DFT results

gallium(III) antimonide (GaSb) (F4̄3m, #216), C_Sb at the Sb core of the 30° Shockley partial dislocation, Burgers vector 1/6⟨112⟩, line along ⟨110⟩, glide plane (111), core structure: glide set, with its core atoms paired along the line, one defect per 17.3 Å of line; DFT (r2SCAN); shortest interatomic distance from C in the bulk crystal (charge state -1) 2.07 Å; net charge on the carbon atom from Löwdin population analysis, for the bulk defect with total charge -1 -0.71 e
carborundum (SiC) (P6₃mc, #186), Si-site C at the Si-core 90° partial (Shockley type, basal plane), 4H polytype, Burgers vector 1/3⟨1-100⟩, line along ⟨11-20⟩, glide plane (0001), core structure: glide set, with the double-period reconstruction, one defect per 12.3 Å of line; DFT (r2SCAN); distance between C and its closest neighboring atom at the core, charge 0 1.62 Å; Loewdin partial charge of the carbon atom at the dislocation core, for overall defect charge 0 -0.15 e; core-centre distance of the minimum-energy site, charge 0 2.5 Å; excess Voronoi volume, in the undecorated dislocation core, of the lowest-energy site for defect charge 0 14.5 %